formula	space group	system	method	calculated widest gap near the Fermi level [eV]	calculated gap between filled and empty levels [eV]	measured
2H-AlN	-	-	HLE16	4.889	4.889	band gap 6.2 eV (wurtzite, 300 K, direct)
tetragonal BGaP2	P-4m2	-	HSE06	1.193	1.193	-
rhombohedral B2GeMgO6	R-3	-	HSE06	6.661	6.661	-
O3PdSe	-	two-dimensional structure	HSE03	1.987	1.987	-